formula & symmetry & theory & density of states N(E) averaged over approximately E$_F$ ± 0.2 eV [states/eV per atom] & Drude plasma energy ħω_p averaged over directions [eV] & free-carrier plasma energy in the ab plane [eV] & bare c-axis plasma frequency ω$_p$,c [eV] & direction-averaged ρλ [10⁻¹⁶ Ω m²] & product of resistivity and electron mean free path in the ab plane [10⁻¹⁶ Ω m²] \\
\hline
barium molybdenum ruthenium arsenide BaMoRuAs$_2$ & I-4m2, no. 119 & DFT (r2SCAN) & 0.884 & 2.789 & 3.352 & 0.926 & 17.55 & 12.39 \\